First-principles data

Within r2SCAN, CuIrSc2 [Fm-3m, cubic] is found to have a DOS within ~0.2 eV of E_F of 0.554 states/eV per atom, a Fermi-surface average of v_F of 5.175 10⁵ m/s, a polarization-averaged intraband plasma energy of 4.907 eV and a direction-averaged resistivity scaling figure of merit (ρ_0λ) of 11.22 10⁻¹⁶ Ω m².
NiPS [P3m1, trigonal] was studied in r²SCAN+rVV10, where its DOS within ~0.2 eV of E_F equals 0.357 states/eV per atom and its Fermi-surface average of v_F equals 6.678 10⁵ m/s.
Within HSE06, Zr3ZnAl2 [P4/mmm] is found to have a DOS within ~0.2 eV of E_F of 0.677 states/eV per atom.
Within HISS, GeIn2S2Te2 [R3m, rhombohedral] (constrained to the SnIn2S2Te2 lattice) is found to have a DOS within ~0.2 eV of E_F of 0.200 states/eV per atom.
Within HSEsol, MgRh5 [P-62m] (on the lattice of MgCu5) is found to have a DOS within ~0.2 eV of E_F of 0.453 states/eV per atom.
Within r2SCAN, Au2LaPd3 [P6/mmm, hexagonal] (constrained to the SrPd3Au2 lattice) is found to have a DOS within ~0.2 eV of E_F of 0.358 states/eV per atom, a polarization-averaged intraband plasma energy of 4.205 eV, an ab-plane unscreened plasma frequency of 3.094 eV, an intraband plasma frequency ω_p (E ∥ c) of 5.823 eV, a direction-averaged resistivity scaling figure of merit (ρ_0λ) of 17.59 10⁻¹⁶ Ω m² and a basal-plane ρλ of 25.89 10⁻¹⁶ Ω m².
Nb2Ru [P-3m1, trigonal] was studied in LDA, where its DOS within ~0.2 eV of E_F equals 0.498 states/eV per atom.
GeTiV [P4/nmm, tetragonal] (shear strain of +3.6% between the [001] and [110] directions) was studied in LDA, where its DOS within ~0.2 eV of E_F equals 0.570 states/eV per atom.